Calculated properties

| Crystal | System | Theory | Remark | Oxygen-17 quadrupolar coupling C_Q [MHz] |
|---|---|---|---|---|
| a-Ga-Zn-O (cation ratio Ga:Zn = 1:1) | O atom (bonded to 2 Ga and 1 Zn; 2.04 Å from the defect) at an O vacancy (charge +2; the missing O was bonded to 2 Ga and 1 Zn; nearest metals Ga at 2.0 Å, Ga at 2.1 Å, Zn at 2.1 Å, Ga at 2.2 Å and Ga at 3.2 Å) | HSE06 on r2SCAN geometries | such values missed their lab check; a learned potential made the glass; includes a lasting rearrangement of the glass | 6.04 |